Simulation summary

r2SCAN + SOC predicts that monoclinic CuClF₁₀ [P2₁/c, No. 14] has a r2SCAN gap with the coupling of 0.40 eV.

r2SCAN + SOC gives orthorhombic Ag₅(AsO₄)F₂ [Amm2, No. 38] a r2SCAN gap with the coupling of 0.07 eV.

r2SCAN + SOC gives orthorhombic RbNa₂H₃ [Immm, No. 71] a r2SCAN gap with the coupling of 3.54 eV.

r2SCAN + SOC predicts that tetragonal CaCu₂F₈ [I422, No. 97] has a r2SCAN gap with the coupling of 1.75 eV.

r2SCAN + SOC gives orthorhombic La₂AgAlTe₅ [Cmc2₁, No. 36] a r2SCAN gap with the coupling of 0.94 eV.

r2SCAN + SOC gives triclinic C₁₆H₁₂O [P1̄, No. 2] a r2SCAN gap with the coupling of 3.08 eV.

r2SCAN + SOC predicts that monoclinic Li₂BaNb₂O₇ [C2/m, No. 12] has a r2SCAN gap with the coupling of 2.33 eV.

r2SCAN + SOC gives monoclinic IrP₃O₉ [Cc, No. 9] a r2SCAN gap with the coupling of 2.62 eV.

r2SCAN + SOC predicts that trigonal BaPdWO₆ [P312, No. 149] has a r2SCAN gap with the coupling of 1.77 eV.

r2SCAN + SOC predicts that KYbBi [P4/nmm] has a r2SCAN gap with the coupling of 0.00 eV.

r2SCAN + SOC predicts that monoclinic nitryl tetranitratoaurate (Au(NO₂)(NO₃)₄) [P2₁/c, No. 14] has a r2SCAN gap with the coupling of 2.36 eV.

r2SCAN + SOC gives monoclinic ordered Mg₁.₅Zn₁.₅As₂ [Cm, No. 8] a r2SCAN gap with the coupling of 0.65 eV.